Calculated properties

| crystal | space group | theory | remark | lowest optical phonon at the zone centre (negative if imaginary) [cm⁻¹] |
|---|---|---|---|---|
| Sc3CoNi2 | P4/mmm | DFT-HSE06 | doubtful | 112.5 |
| TiCu4Al | No. 216 | PET-MAD-S 1.6 (machine-learned potential) | - | 96.68 |